Formula; Case; Theory; Remark; Result
mono-H-terminated Si(100)-(2×1) (one H bonded to each dimer atom); "etch step (*Si)SiH3 + *Si-H → *Si-*Si + SiH4(g), where the two that stay were already bonded before the step (SiH4 leaving, with a neighbour's H; once the site has reacted with 2 H2), 1.18 nm² supercell"; transition-state theory on r2SCAN+rVV10; "this method missed its lab check on barriers; a lower path may exist"; "log10 of the rate constant for crossing the barrier (in s⁻¹) at 25 °C -19.9; log10 of the rate constant for crossing the barrier (in s⁻¹) at 250 °C -5.6; log10 of the rate constant for crossing the barrier (in s⁻¹) at 600 °C 2.0"
H-covered Si(001)-2×1; reaction H* + H* → H2(g) (recombinative desorption) at neighbouring atoms of two dimers in one row (Si-H and Ge-H), 2.36 nm² cell; transition-state theory on rev-vdW-DF2//r2SCAN+rVV10; r2SCAN+rVV10 missed its lab check on barriers; "log10 of the rate constant in s⁻¹ at 400 °C 1.5; log10 of the rate constant in s⁻¹ at 600 °C 4.5; log10 of the rate constant in s⁻¹ at 800 °C 6.3; log10 of the rate constant in s⁻¹ at 1000 °C 7.6"
amorphous SiO2 with 4.1 OH per nm²; reaction O-H* + SiHCl3 → O-SiCl3* + H2 (first ligand exchange), 1.45 nm² cell; transition-state theory on HSE06-D3(BJ)//r2SCAN+rVV10; "r2SCAN+rVV10 missed its lab check on barriers; one patch of a glass that a learned potential made"; "base-10 log of the elementary-step rate constant, in s⁻¹, from the adsorbed initial state at 300 °C 0.1; base-10 log of the elementary-step rate constant, in s⁻¹, from the adsorbed initial state at 400 °C 1.7"